Relaxed structures from a DFT study of Si2H6 adsorbed on Ru(0001) precovered with 1.3 hfac per nm²

They can include metastable forms and reference structures, such as a clean host or a free molecule. Learned potentials proposed many of the starting structures, and made any amorphous part.

A slab (C10F12H8O4Ru100Si2), relaxed in rev-vdW-DF2 with the first 50 atoms held:
136
Lattice="13.5531 0 0 -6.7765 11.7373 0 0 0 27.5" pbc="T T F"
Ru 0 1.565 6
Ru 2.711 1.565 6
Ru 5.421 1.565 6
Ru 8.132 1.565 6
Ru 10.842 1.565 6
Ru -1.355 3.912 6
Ru 1.355 3.912 6
Ru 4.066 3.912 6
Ru 6.777 3.912 6
Ru 9.487 3.912 6
Ru -2.711 6.26 6
Ru 0 6.26 6
Ru 2.711 6.26 6
Ru 5.421 6.26 6
Ru 8.132 6.26 6
Ru -4.066 8.607 6
Ru -1.355 8.607 6
Ru 1.355 8.607 6
Ru 4.066 8.607 6
Ru 6.776 8.607 6
Ru -5.421 10.955 6
Ru -2.711 10.955 6
Ru 0 10.955 6
Ru 2.711 10.955 6
Ru 5.421 10.955 6
Ru 1.355 0.782 8.138
Ru 4.066 0.782 8.138
Ru 6.777 0.782 8.138
Ru 9.487 0.782 8.138
Ru 12.198 0.782 8.138
Ru 0 3.13 8.138
Ru 2.711 3.13 8.138
Ru 5.421 3.13 8.138
Ru 8.132 3.13 8.138
Ru 10.843 3.13 8.138
Ru -1.355 5.477 8.138
Ru 1.355 5.477 8.138
Ru 4.066 5.477 8.138
Ru 6.777 5.477 8.138
Ru 9.487 5.477 8.138
Ru -2.711 7.825 8.138
Ru 0 7.825 8.138
Ru 2.711 7.825 8.138
Ru 5.421 7.825 8.138
Ru 8.132 7.825 8.138
Ru -4.066 10.172 8.138
Ru -1.355 10.172 8.138
Ru 1.355 10.172 8.138
Ru 4.066 10.172 8.138
Ru 6.777 10.172 8.138
Ru 5.441 1.583 10.241
Ru 4.055 8.598 10.242
Ru -0.011 1.576 10.286
Ru 2.713 1.565 10.255
Ru 8.14 1.562 10.281
Ru 10.84 1.561 10.272
Ru -1.351 3.918 10.289
Ru 1.366 3.912 10.276
Ru 4.078 3.921 10.252
Ru 6.779 3.921 10.277
Ru 9.491 3.92 10.254
Ru 2.721 6.25 10.276
Ru -2.708 6.255 10.253
Ru 0.002 6.269 10.275
Ru 5.42 6.264 10.277
Ru 8.141 6.262 10.279
Ru -4.076 8.603 10.289
Ru -1.342 8.609 10.273
Ru 1.353 8.612 10.27
Ru 6.774 8.613 10.273
Ru -5.416 10.951 10.29
Ru -2.695 10.958 10.269
Ru 0.001 10.955 10.276
Ru 2.707 10.955 10.271
Ru 5.432 10.953 10.273
Ru 12.197 0.722 12.35
Ru 4.117 0.79 12.35
Ru 6.794 0.761 12.342
Ru 9.468 0.758 12.332
Ru 5.441 3.166 12.33
Ru 1.386 5.502 12.331
Ru 4.075 5.484 12.336
Ru 6.767 5.478 12.327
Ru 2.68 7.804 12.316
Ru 0.05 7.852 12.33
Ru -4.039 10.245 12.347
Ru -1.304 10.179 12.334
Ru 1.347 10.172 12.331
Ru 1.345 0.786 12.401
Ru 0.054 3.096 12.364
Ru 8.088 3.094 12.399
Ru 10.908 3.069 12.383
Ru 2.745 3.156 12.373
Ru -1.264 5.463 12.391
Ru 9.459 5.5 12.43
Ru 5.381 7.784 12.39
Ru -2.696 7.932 12.392
Ru 8.097 7.866 12.358
Ru 4.006 10.145 12.37
Ru 6.803 10.177 12.431
H 6.824 2.382 13.463
H -2.658 8.221 14.039
O 0.88 2.155 14.125
H 11.072 2.981 14.07
Si 9.449 3.84 14.136
H -1.107 5.481 14.079
Si -2.701 6.349 14.129
O 7.317 8.86 14.098
O 5.873 11.29 14.088
O -4.435 11.441 14.101
C 6.091 8.257 14.349
C 4.75 10.509 14.332
C 3.447 0.494 14.356
C 2.103 2.74 14.38
C 4.877 9.059 14.434
C 3.311 1.94 14.451
H 4.153 2.439 14.935
F 10.165 0.634 15.032
H 4.052 8.571 14.954
F 1.146 4.846 15.053
F 7.088 6.192 15.092
F -1.972 10.373 15.067
C 2.015 3.855 15.416
C 6.205 7.181 15.427
C 3.84 11.129 15.392
C -2.407 11.622 15.408
F 5.472 0.643 15.623
H 9.421 3.791 15.631
F 3.212 4.443 15.641
H -2.671 6.393 15.621
F 2.747 10.37 15.635
F 5.019 6.583 15.68
F 1.566 3.373 16.598
F 6.653 7.713 16.587
F 4.499 11.29 16.56
F -3.05 11.491 16.591

A slab (C10F12H8O4Ru100Si2), relaxed in rev-vdW-DF2 with the first 50 atoms held:
136
Lattice="13.5531 0 0 -6.7765 11.7373 0 0 0 27.5" pbc="T T F"
Ru 0 1.565 6
Ru 2.711 1.565 6
Ru 5.421 1.565 6
Ru 8.132 1.565 6
Ru 10.842 1.565 6
Ru -1.355 3.912 6
Ru 1.355 3.912 6
Ru 4.066 3.912 6
Ru 6.777 3.912 6
Ru 9.487 3.912 6
Ru -2.711 6.26 6
Ru 0 6.26 6
Ru 2.711 6.26 6
Ru 5.421 6.26 6
Ru 8.132 6.26 6
Ru -4.066 8.607 6
Ru -1.355 8.607 6
Ru 1.355 8.607 6
Ru 4.066 8.607 6
Ru 6.776 8.607 6
Ru -5.421 10.955 6
Ru -2.711 10.955 6
Ru 0 10.955 6
Ru 2.711 10.955 6
Ru 5.421 10.955 6
Ru 1.355 0.782 8.138
Ru 4.066 0.782 8.138
Ru 6.777 0.782 8.138
Ru 9.487 0.782 8.138
Ru 12.198 0.782 8.138
Ru 0 3.13 8.138
Ru 2.711 3.13 8.138
Ru 5.421 3.13 8.138
Ru 8.132 3.13 8.138
Ru 10.843 3.13 8.138
Ru -1.355 5.477 8.138
Ru 1.355 5.477 8.138
Ru 4.066 5.477 8.138
Ru 6.777 5.477 8.138
Ru 9.487 5.477 8.138
Ru -2.711 7.825 8.138
Ru 0 7.825 8.138
Ru 2.711 7.825 8.138
Ru 5.421 7.825 8.138
Ru 8.132 7.825 8.138
Ru -4.066 10.172 8.138
Ru -1.355 10.172 8.138
Ru 1.355 10.172 8.138
Ru 4.066 10.172 8.138
Ru 6.777 10.172 8.138
Ru 0.019 1.57 10.249
Ru 5.417 1.564 10.249
Ru 6.803 3.923 10.245
Ru 2.726 1.58 10.288
Ru 8.142 1.573 10.266
Ru 10.855 1.554 10.286
Ru -1.349 3.914 10.274
Ru 1.352 3.907 10.282
Ru 4.069 3.917 10.27
Ru 9.5 3.905 10.274
Ru -2.708 6.256 10.253
Ru -0.01 6.258 10.251
Ru 2.716 6.27 10.274
Ru 5.422 6.259 10.28
Ru 8.125 6.273 10.277
Ru -4.078 8.613 10.273
Ru -1.355 8.601 10.293
Ru 1.367 8.606 10.281
Ru 4.074 8.607 10.279
Ru 6.767 8.618 10.283
Ru -2.7 10.95 10.278
Ru 5.413 10.949 10.254
Ru -5.403 10.979 10.251
Ru 0.001 10.961 10.278
Ru 2.711 10.97 10.285
Ru 1.343 0.786 12.308
Ru -0.005 3.106 12.33
Ru 8.165 3.123 12.327
Ru 10.861 3.123 12.333
Ru 4.086 5.497 12.328
Ru 6.754 5.497 12.338
Ru 2.71 7.819 12.324
Ru 8.113 7.832 12.335
Ru -4.111 10.176 12.316
Ru 1.347 10.156 12.326
Ru 4.013 0.735 12.449
Ru 6.791 0.8 12.364
Ru 9.522 0.763 12.361
Ru 12.225 0.809 12.373
Ru 2.742 3.085 12.367
Ru 5.438 3.158 12.351
Ru 1.446 5.425 12.402
Ru 9.415 5.45 12.402
Ru -2.748 7.9 12.397
Ru 0.017 7.893 12.394
Ru 5.397 7.851 12.367
Ru -1.379 10.227 12.357
Ru 6.806 10.181 12.372
Ru -1.365 5.426 12.452
Ru 3.991 10.129 12.455
H 8.187 4.72 13.474
H 1.72 5.327 14.049
O 3.612 2.149 14.121
Si -2.817 6.248 14.142
Si 0.07 6.214 14.137
H 0.081 8.029 14.084
H -2.771 8.093 14.082
O 5 9.066 14.123
O -1.765 11.395 14.133
O 3.583 11.529 14.115
C 6.134 0.428 14.377
C 11.591 0.374 14.368
C 6.042 1.873 14.444
C 4.857 2.717 14.352
C 6.124 9.842 14.363
C 6.012 11.29 14.457
H 6.897 2.355 14.923
F 0.867 10.357 14.928
H 0.079 0.04 14.951
F 7.459 7.943 15.009
F 10.584 2.448 15.056
F 3.926 4.817 15.073
C 11.497 1.489 15.402
C 4.803 3.823 15.401
C 7.059 9.202 15.384
C 0.291 11.518 15.397
F -0.87 2.119 15.587
F 6.01 4.408 15.592
H 0.12 6.222 15.629
H -2.879 6.252 15.637
F -5.369 9.93 15.576
F 8.074 0.595 15.767
F -0.39 11.165 16.509
F 11.102 1.006 16.603
F 4.393 3.335 16.596
F 6.451 9.062 16.583

A slab (C10F12H8O4Ru100Si2), relaxed in rev-vdW-DF2 with the first 50 atoms held:
136
Lattice="13.5531 0 0 -6.7765 11.7373 0 0 0 27.5" pbc="T T F"
Ru 0 1.565 6
Ru 2.711 1.565 6
Ru 5.421 1.565 6
Ru 8.132 1.565 6
Ru 10.842 1.565 6
Ru -1.355 3.912 6
Ru 1.355 3.912 6
Ru 4.066 3.912 6
Ru 6.777 3.912 6
Ru 9.487 3.912 6
Ru -2.711 6.26 6
Ru 0 6.26 6
Ru 2.711 6.26 6
Ru 5.421 6.26 6
Ru 8.132 6.26 6
Ru -4.066 8.607 6
Ru -1.355 8.607 6
Ru 1.355 8.607 6
Ru 4.066 8.607 6
Ru 6.776 8.607 6
Ru -5.421 10.955 6
Ru -2.711 10.955 6
Ru 0 10.955 6
Ru 2.711 10.955 6
Ru 5.421 10.955 6
Ru 1.355 0.782 8.138
Ru 4.066 0.782 8.138
Ru 6.777 0.782 8.138
Ru 9.487 0.782 8.138
Ru 12.198 0.782 8.138
Ru 0 3.13 8.138
Ru 2.711 3.13 8.138
Ru 5.421 3.13 8.138
Ru 8.132 3.13 8.138
Ru 10.843 3.13 8.138
Ru -1.355 5.477 8.138
Ru 1.355 5.477 8.138
Ru 4.066 5.477 8.138
Ru 6.777 5.477 8.138
Ru 9.487 5.477 8.138
Ru -2.711 7.825 8.138
Ru 0 7.825 8.138
Ru 2.711 7.825 8.138
Ru 5.421 7.825 8.138
Ru 8.132 7.825 8.138
Ru -4.066 10.172 8.138
Ru -1.355 10.172 8.138
Ru 1.355 10.172 8.138
Ru 4.066 10.172 8.138
Ru 6.777 10.172 8.138
Ru 5.423 1.564 10.244
Ru 0.005 6.259 10.248
Ru 5.416 10.95 10.24
Ru 0.009 1.556 10.269
Ru 2.71 1.561 10.268
Ru 8.132 1.573 10.276
Ru 10.842 1.558 10.291
Ru -1.337 3.922 10.285
Ru 1.349 3.905 10.268
Ru 4.072 3.921 10.264
Ru 6.787 3.909 10.259
Ru 9.492 3.904 10.295
Ru -2.685 6.269 10.254
Ru 2.716 6.271 10.271
Ru 5.435 6.264 10.278
Ru 8.123 6.264 10.286
Ru -4.069 8.611 10.275
Ru -1.348 8.611 10.276
Ru 1.367 8.601 10.279
Ru 4.074 8.606 10.274
Ru 6.777 8.607 10.277
Ru -2.709 10.939 10.276
Ru -5.421 10.965 10.271
Ru 0.005 10.954 10.269
Ru 2.714 10.969 10.278
Ru 4.091 0.786 12.3
Ru 2.764 3.134 12.32
Ru 10.889 3.142 12.324
Ru 4.08 5.51 12.336
Ru 5.42 7.814 12.331
Ru 8.097 7.827 12.328
Ru 2.761 7.853 12.334
Ru -1.353 10.211 12.33
Ru 1.381 10.173 12.321
Ru 4.042 10.161 12.315
Ru 6.739 0.743 12.395
Ru 9.481 0.815 12.361
Ru 12.169 0.77 12.384
Ru 0.033 3.081 12.356
Ru 5.375 3.118 12.38
Ru 1.453 5.446 12.393
Ru -1.31 5.456 12.435
Ru 6.801 5.461 12.365
Ru 9.472 5.485 12.363
Ru -2.72 7.928 12.389
Ru 0.031 7.918 12.403
Ru 6.73 10.138 12.374
Ru -4.077 10.221 12.358
Ru 1.414 0.839 12.468
Ru 8.2 3.162 12.466
H 2.651 4.713 13.477
O 8.678 1.819 14.094
O 0.486 1.916 14.111
O 7.236 4.222 14.094
H 9.254 5.568 14.055
Si -2.705 6.281 14.143
Si 0.157 6.26 14.135
H -2.793 8.107 14.072
H 0.086 8.117 14.083
O -4.901 11.186 14.095
C 7.455 1.204 14.346
C 6.11 3.45 14.346
C 7.412 10.598 14.333
C -0.65 1.149 14.352
C 6.239 2 14.437
C 6.22 11.434 14.434
H 5.382 10.96 14.947
H 5.412 1.509 14.956
F 11.463 2.984 14.989
F 8.342 8.485 15.03
F 1.73 10.904 15.086
F 4.912 5.359 15.18
C 7.579 0.115 15.409
C 12.01 1.794 15.412
C 5.247 4.069 15.444
C 7.492 9.499 15.39
F 4.099 3.377 15.639
H -2.719 6.306 15.635
H 0.221 6.261 15.63
F 6.288 8.933 15.633
F -0.372 11.207 15.614
F 10.986 0.999 15.775
F -0.831 2.089 16.522
F 7.966 0.642 16.594
F 5.92 4.077 16.622
F -5.59 9.985 16.561

A slab (C10F12H8O4Ru100Si2), relaxed in rev-vdW-DF2 with the first 50 atoms held:
136
Lattice="13.5531 0 0 -6.7765 11.7373 0 0 0 27.5" pbc="T T F"
Ru 0 1.565 6
Ru 2.711 1.565 6
Ru 5.421 1.565 6
Ru 8.132 1.565 6
Ru 10.842 1.565 6
Ru -1.355 3.912 6
Ru 1.355 3.912 6
Ru 4.066 3.912 6
Ru 6.777 3.912 6
Ru 9.487 3.912 6
Ru -2.711 6.26 6
Ru 0 6.26 6
Ru 2.711 6.26 6
Ru 5.421 6.26 6
Ru 8.132 6.26 6
Ru -4.066 8.607 6
Ru -1.355 8.607 6
Ru 1.355 8.607 6
Ru 4.066 8.607 6
Ru 6.776 8.607 6
Ru -5.421 10.955 6
Ru -2.711 10.955 6
Ru 0 10.955 6
Ru 2.711 10.955 6
Ru 5.421 10.955 6
Ru 1.355 0.782 8.138
Ru 4.066 0.782 8.138
Ru 6.777 0.782 8.138
Ru 9.487 0.782 8.138
Ru 12.198 0.782 8.138
Ru 0 3.13 8.138
Ru 2.711 3.13 8.138
Ru 5.421 3.13 8.138
Ru 8.132 3.13 8.138
Ru 10.843 3.13 8.138
Ru -1.355 5.477 8.138
Ru 1.355 5.477 8.138
Ru 4.066 5.477 8.138
Ru 6.777 5.477 8.138
Ru 9.487 5.477 8.138
Ru -2.711 7.825 8.138
Ru 0 7.825 8.138
Ru 2.711 7.825 8.138
Ru 5.421 7.825 8.138
Ru 8.132 7.825 8.138
Ru -4.066 10.172 8.138
Ru -1.355 10.172 8.138
Ru 1.355 10.172 8.138
Ru 4.066 10.172 8.138
Ru 6.777 10.172 8.138
Ru 4.051 8.614 10.249
Ru 6.785 8.628 10.24
Ru -0.002 1.568 10.271
Ru 2.716 1.55 10.254
Ru 5.422 1.568 10.272
Ru 8.139 1.551 10.275
Ru 10.83 1.56 10.278
Ru -1.362 3.914 10.289
Ru 1.341 3.924 10.255
Ru 4.085 3.91 10.264
Ru 6.782 3.92 10.279
Ru 9.497 3.925 10.255
Ru 5.426 6.245 10.26
Ru -2.715 6.264 10.256
Ru -0.001 6.275 10.275
Ru 2.72 6.255 10.281
Ru 8.135 6.266 10.28
Ru -4.069 8.613 10.271
Ru -1.347 8.605 10.273
Ru 1.354 8.619 10.275
Ru 2.723 10.941 10.288
Ru 5.424 10.939 10.285
Ru -5.407 10.955 10.275
Ru -2.707 10.969 10.289
Ru 0.001 10.956 10.283
Ru 6.798 0.741 12.331
Ru 9.475 0.731 12.328
Ru 1.326 0.815 12.323
Ru 12.167 0.774 12.32
Ru 2.69 3.149 12.283
Ru 1.341 5.476 12.32
Ru 6.784 5.496 12.329
Ru 0.029 7.847 12.335
Ru 2.69 7.76 12.35
Ru 5.45 7.797 12.282
Ru 8.118 7.829 12.329
Ru -4.061 10.179 12.338
Ru -1.323 10.163 12.349
Ru 1.345 10.161 12.328
Ru 0.05 3.073 12.373
Ru 5.419 3.127 12.363
Ru 8.089 3.076 12.373
Ru 10.88 3.072 12.386
Ru -1.279 5.456 12.394
Ru 4.054 5.534 12.372
Ru -2.699 7.9 12.407
Ru 6.789 10.159 12.357
Ru 4.067 0.793 12.496
Ru 9.451 5.515 12.455
Ru 4.074 10.157 12.508
H -2.718 9.352 13.473
H 7.969 2.8 14.035
O 0.976 2.039 14.064
H 10.935 2.944 14.084
H -1.13 5.37 14.083
Si -2.66 6.36 14.148
O 3.631 6.866 14.067
Si 9.414 3.889 14.15
C 2.275 2.572 14.285
O 5.29 2.796 14.346
C 4.749 7.716 14.279
O 6.457 10.244 14.34
C 3.248 1.458 14.496
C 4.668 1.624 14.53
C 4.28 9.119 14.498
C 5.126 10.272 14.521
H 2.843 0.576 15.009
F 6.763 0.569 15.011
F 12.066 0.864 14.967
F 1.352 4.659 15.044
H 3.322 9.21 15.026
F 5.978 5.812 15.063
C 2.187 3.62 15.394
C 5.628 7.104 15.368
C 4.722 11.436 15.419
C 5.467 0.707 15.453
F 3.385 11.641 15.493
H 9.394 3.849 15.642
H -2.633 6.406 15.643
F 6.776 7.787 15.563
F -1.825 11.201 15.573
F 3.375 4.155 15.712
F 1.659 3.085 16.525
F 4.977 7.052 16.556
F 5.545 1.239 16.691
F 5.174 11.253 16.676

A slab (C10F12H8O4Ru100Si2), relaxed in rev-vdW-DF2 with the first 50 atoms held:
136
Lattice="13.5531 0 0 -6.7765 11.7373 0 0 0 27.5" pbc="T T F"
Ru 0 1.565 6
Ru 2.711 1.565 6
Ru 5.421 1.565 6
Ru 8.132 1.565 6
Ru 10.842 1.565 6
Ru -1.355 3.912 6
Ru 1.355 3.912 6
Ru 4.066 3.912 6
Ru 6.777 3.912 6
Ru 9.487 3.912 6
Ru -2.711 6.26 6
Ru 0 6.26 6
Ru 2.711 6.26 6
Ru 5.421 6.26 6
Ru 8.132 6.26 6
Ru -4.066 8.607 6
Ru -1.355 8.607 6
Ru 1.355 8.607 6
Ru 4.066 8.607 6
Ru 6.776 8.607 6
Ru -5.421 10.955 6
Ru -2.711 10.955 6
Ru 0 10.955 6
Ru 2.711 10.955 6
Ru 5.421 10.955 6
Ru 1.355 0.782 8.138
Ru 4.066 0.782 8.138
Ru 6.777 0.782 8.138
Ru 9.487 0.782 8.138
Ru 12.198 0.782 8.138
Ru 0 3.13 8.138
Ru 2.711 3.13 8.138
Ru 5.421 3.13 8.138
Ru 8.132 3.13 8.138
Ru 10.843 3.13 8.138
Ru -1.355 5.477 8.138
Ru 1.355 5.477 8.138
Ru 4.066 5.477 8.138
Ru 6.777 5.477 8.138
Ru 9.487 5.477 8.138
Ru -2.711 7.825 8.138
Ru 0 7.825 8.138
Ru 2.711 7.825 8.138
Ru 5.421 7.825 8.138
Ru 8.132 7.825 8.138
Ru -4.066 10.172 8.138
Ru -1.355 10.172 8.138
Ru 1.355 10.172 8.138
Ru 4.066 10.172 8.138
Ru 6.777 10.172 8.138
Ru 5.412 1.562 10.248
Ru 10.841 1.545 10.285
Ru 0.001 1.556 10.276
Ru 2.705 1.567 10.267
Ru 8.132 1.571 10.27
Ru -1.345 3.912 10.279
Ru 1.368 3.915 10.283
Ru 4.067 3.917 10.271
Ru 6.774 3.908 10.265
Ru 9.479 3.917 10.281
Ru -2.695 6.266 10.264
Ru 0.002 6.26 10.273
Ru 2.706 6.258 10.29
Ru 5.424 6.262 10.278
Ru 8.124 6.258 10.279
Ru -4.07 8.606 10.273
Ru -1.349 8.62 10.256
Ru 1.36 8.598 10.285
Ru 4.075 8.611 10.287
Ru 6.769 8.611 10.283
Ru -5.422 10.95 10.274
Ru 5.426 10.948 10.271
Ru -2.716 10.953 10.263
Ru 0.012 10.957 10.265
Ru 2.718 10.958 10.285
Ru 1.356 0.774 12.335
Ru 4.03 0.763 12.322
Ru 12.213 0.768 12.341
Ru 0.014 3.062 12.326
Ru 2.712 3.113 12.336
Ru 10.898 3.086 12.306
Ru 4.037 5.488 12.333
Ru 9.567 5.503 12.328
Ru 2.752 7.848 12.34
Ru 5.43 7.816 12.336
Ru 8.108 7.843 12.332
Ru 1.363 10.148 12.332
Ru -4.063 10.177 12.334
Ru -1.36 10.212 12.321
Ru 4.071 10.177 12.339
Ru 6.782 10.169 12.341
Ru 6.742 0.746 12.385
Ru 9.487 0.805 12.37
Ru 5.364 3.118 12.393
Ru 8.197 3.166 12.439
Ru -1.35 5.397 12.442
Ru 1.35 5.445 12.369
Ru 6.815 5.459 12.35
Ru -2.719 7.886 12.382
Ru 0.021 7.889 12.416
O 8.667 1.86 14.076
O 7.276 4.29 14.08
O -2.763 5.649 14.081
O 0.048 5.625 14.058
C 7.434 1.267 14.335
C 6.136 3.537 14.334
C -2.655 7.016 14.329
C 6.23 2.088 14.434
C -0.037 6.982 14.355
C -1.338 7.63 14.458
H 5.404 1.613 14.969
F 4.894 5.477 15.028
F 8.6 7.149 15.022
H -1.328 8.579 15
F 2.256 7.121 15.081
F 1.808 11.096 15.194
C 7.561 0.213 15.43
C 5.235 4.2 15.375
C -3.674 7.469 15.372
C 0.961 7.344 15.454
F 4.08 3.518 15.555
F -3.637 8.813 15.559
F -0.353 11.216 15.561
H -3.299 11.702 15.574
F 0.866 8.638 15.82
F 7.8 0.792 16.632
F 5.858 4.28 16.572
F 0.743 6.586 16.553
F -3.442 6.882 16.566
Si 3.515 0.317 17.035
H 4.58 1.349 17.221
H 2.2 0.924 17.398
H -1.609 9.44 17.797
Si -2.758 10.199 18.379
H -3.931 9.289 18.505
H -2.372 10.681 19.738
